DFT results

| formula | system | functional | remark | ¹⁹F hyperfine A-tensor eigenvalue with the smallest absolute value [MHz] | middle-magnitude ¹⁹F HFC tensor principal component [MHz] | ¹⁹F principal hyperfine coupling constant (largest in magnitude) [MHz] | core-polarisation correction to a_iso(¹⁹F) [MHz] |
|---|---|---|---|---|---|---|---|
| A-type lanthanum oxide | complex of La-site Hf and O-site F (HfLa–FO), charge -1, spin 1/2, on the O site with 6 La at a mean 2.73 Å, about C1 symmetry, nucleus: F with 5 La at 2.59 to 2.95 Å and 2 O at 2.92 to 2.97 Å, part of the defect, 2.76 Å from the atom with the most spin | HSE06 | the cell is far too small for this state; in a test radical the isotropic part was over 25% off the all-electron value | 5.59 | 6.15 | 7.80 | 0.15 |